Calculated properties

Compound & System & Functional & Remark & Conductivity effective mass m*_a (300 K) [m0] & m*_cond (∥ c, 300 K) [m0] \\
\hline
3R-copper scandium oxide & n-type carriers & PBEsol on HSE06 bands & The mobility isn't shown to be converged with the carriers' mesh of wavevectors; The power factor isn't converged with the carriers' mesh of wavevectors & 0.66 & 0.82 \\